DFT results

1. AsS₂ (C2/m): r²SCAN+rVV10 shifted to the HSE06 gap direct absorption coefficient at 589 nm 4.1 per μm
2. CaBiSe2F (P4/nmm): r²SCAN+rVV10 shifted to the HSE06 gap direct absorption coefficient at 589 nm 66 per μm
3. LiPdH₂F₈ (P1̄): r²SCAN+rVV10 shifted to the HSE06 gap direct absorption coefficient at 589 nm 18 per μm
4. KAgMgCl₆ (C2): r²SCAN+rVV10 shifted to the HSE06 gap direct absorption coefficient at 589 nm 32 per μm
5. Cs4Pu3Si4O17 (C2/m): r²SCAN shifted to the HSE06 gap direct absorption coefficient at 589 nm 4.6 per μm
6. PtS2Cl2 (C2/m): r²SCAN+rVV10 shifted to the HSE06 gap direct absorption coefficient at 589 nm 20 per μm
7. BaTe2 (C2/c): r²SCAN+rVV10 shifted to the HSE06 gap direct absorption coefficient at 589 nm 27 per μm
8. Sr₂N₂Br (C2/c): r²SCAN shifted to the HSE06 gap direct absorption coefficient at 589 nm 28 per μm
9. C24H12B2N4S4 (P-1): r²SCAN+rVV10 shifted to the HSE06 gap direct absorption coefficient at 589 nm 32 per μm
10. Sr₂Sb₂O₂Se₃ (C2/m): r²SCAN shifted to the HSE06 gap direct absorption coefficient at 589 nm 21 per μm
11. Fe₈SiO₁₂ (P2₁/m): r²SCAN+U shifted to the HSE06 gap direct absorption coefficient at 589 nm 4.0 per μm
12. Rb₂MoSe₂S (C2/m): r²SCAN+rVV10 shifted to the HSE06 gap direct absorption coefficient at 589 nm 3.3 per μm
13. MgTi3O6 (R-3): r²SCAN+U shifted to the HSE06 gap direct absorption coefficient at 589 nm 46 per μm, η_max of an ideal 0.5 μm thick solar cell (direct transitions only) 26.9 %
14. Cu2PS5 (P1): r²SCAN+rVV10 shifted to the HSE06 gap direct absorption coefficient at 589 nm 19 per μm
15. AgCuBrCl₂ (P1̄): r²SCAN+rVV10 shifted to the HSE06 gap direct absorption coefficient at 589 nm 7.7 per μm
16. KSnH (P2₁/m): r²SCAN+rVV10 shifted to the HSE06 gap direct absorption coefficient at 589 nm 15 per μm
17. CoRhF₆ (C2): r²SCAN+U shifted to the HSE06 gap direct absorption coefficient at 589 nm 20 per μm
18. Ag2P2O7 (C2/c): r²SCAN shifted to the HSE06 gap direct absorption coefficient at 589 nm 5.2 per μm
19. K₂AuAt (P2₁/m): r²SCAN+rVV10 shifted to the HSE06 gap direct absorption coefficient at 589 nm 17 per μm
20. AgMgCr₂O₈ (C2/m): r²SCAN shifted to the HSE06 gap direct absorption coefficient at 589 nm 15 per μm
21. Ca₂PbSe₃ (Immm): r²SCAN shifted to the HSE06 gap + SOC direct absorption coefficient at 589 nm 7.2 per μm
22. CsAg₂CrCl₈ (P1̄): r²SCAN+U+rVV10 shifted to the HSE06 gap direct absorption coefficient at 589 nm 7.8 per μm
23. Na₂AgPtO₄ (P2/m): r²SCAN shifted to the HSE06 gap direct absorption coefficient at 589 nm 47 per μm
24. KFe2S2 (I4/mmm): r²SCAN shifted to the HSE06 gap direct absorption coefficient at 589 nm 17 per μm
25. AgCuCl₆ (P1̄): r²SCAN+rVV10 shifted to the HSE06 gap direct absorption coefficient at 589 nm 3.8 per μm
26. NaScTe₄ (P4/nbm): r²SCAN+rVV10 shifted to the HSE06 gap direct absorption coefficient at 589 nm 21 per μm
27. C₂H₂Cl₂Cu₂N₃ (Pnna): r²SCAN+rVV10 shifted to the HSE06 gap direct absorption coefficient at 589 nm 48 per μm
28. Ag₂SbO₄ (P4₁22): r²SCAN shifted to the HSE06 gap direct absorption coefficient at 589 nm 29 per μm
29. CaLa₃Mn₄O₁₀ (Pc): r²SCAN+U shifted to the HSE06 gap direct absorption coefficient at 589 nm 37 per μm
30. Ag₅CuF₈ (I4̄): r²SCAN shifted to the HSE06 gap direct absorption coefficient at 589 nm 52 per μm
31. Ni(SO₄)₂ (C2/m): r²SCAN+U+rVV10 shifted to the HSE06 gap direct absorption coefficient at 589 nm 34 per μm
32. C₂₀H₁₈O₈ (P1̄): r²SCAN+rVV10 shifted to the HSE06 gap direct absorption coefficient at 589 nm 7.9 per μm